Calculated properties

HgZn5S4Se2 (Cm, No. 8), ε_biax = +0.5% in the (001) plane by PBE → hole eff. mass (directional harmonic avg.) 0.347 m_0, ΔE vs. the undeformed cell 0.423 meV atom⁻¹, average in-plane stress (tensile positive) 0.605 GPa
Pb2LaTaO6 (P4/mmm, No. 123) by MACE-MPA-0 (machine-learned potential) (remark: without LO-TO splitting) → maximum zone-center phonon frequency (no LO-TO splitting) 796 cm-1
Ge5Si (Imm2, No. 44), ε_biax = +1.5% in the (001) plane by PBEsol → ΔE vs. the undeformed cell 4.067 meV atom⁻¹, average in-plane stress (tensile positive) 1.907 GPa
RbKMnO2 (C2/c, No. 15) by PBE+U → formation energy from the elements -1.60 eV/atom
RuCo (R-3m) by PBE (remark: not the ground state; doubtful) → magnetic moment per atom 0.51 Bohr magnetons per atom
Ta4WZrC6 (P3m1, No. 156) by PBE → density of states within about 0.4 eV of the Fermi energy 0.320 states/eV per atom
HfTa3C2As2 (P3m1) by PBE → formation energy from the elements -0.31 eV/atom
ordered In1.5Al0.5O3 (R3, No. 146) by GW (G₀W₀@PBEsol) → calculated band gap Eg 3.20 eV
NbWO4 (Cmmm, No. 65), ε_biax = +3% in the (001) plane by PW91 → density of states within about 0.2 eV of the Fermi energy 0.514 states/eV per atom
TaTiC2 (P4/mmm, No. 123) by PBEsol → bulk modulus B 309 GPa
ordered Hf0.5Ti0.5NbN2 (P2/m, No. 10), uniaxial strain ∥ [010]: -1% by PBEsol → lattice parameter a 5.340 Å, unit cell dimension b 3.055 Å, unit-cell edge length c 5.391 Å, theoretical density 9.354 g/cm^3, avg. NN distance rNN 2.158 Å, minimum first-shell distance around Nb 2.189 Å
In2GaScSb4 (P3m1, No. 156) by MACE-MPA-0+D3(BJ) (machine-learned potential) → cell volume per atom 33.2 Å³ per atom